At the SCAN level, TaWMoP3 (Cm) (remark: doubtful: it includes the strain energy of another functional's geometry) shows an energy of formation of -0.63 eV/atom.
At the vdW-DF3-opt2 level, ZnAgAu2 (P4/mmm) shows a volume of 16.5 Å³/atom.
At the AM05 level, Ti5Si (R32) shows a calculated band gap of 0.00 eV.
At the MS-PBEl level, Cd4RbP2As (R-3m) shows a volume of 26.5 Å³/atom.